Computed values

1. amorphous Ga-Zn-O with Ga:Zn = 1:2, O atom (bonded to 1 Ga and 2 Zn at 1.81 to 1.98 Å) (the lower in coupling of 2 such), no defects, quench #4: DFT-r2SCAN (remark: such values missed their lab check; a learned potential made the glass) oxygen-17 quadrupolar coupling C_Q 4.60 MHz, asymmetry parameter of the nuclear quadrupole interaction 0.43
2. gallium aluminum nitride (GaAl₇N₈) [No. 8], Mnᵢ center, ordered alloy: DFT-HSE06 dNN(Mn–N) at q = +4 1.82 Å, dNN(Mn–N) at q = +3 1.97 Å, dNN(Mn–N) at q = +2 2.00 Å, dNN(Mn–N) at q = +1 2.12 Å, dNN(Mn–N) at q = 0 1.88 Å, dNN(Mn–N) at q = -1 1.88 Å